According to LDA, ordered Ba₀.₅Sr₀.₅Ca₂P₂ [C2/m, #12] (remark: doubtful: it includes the strain energy of another functional's geometry) has a BaCa₂P₂–SrCa₂P₂ mixing energy (P3̄m1 endmembers as reference) of 5.899 meV/atom.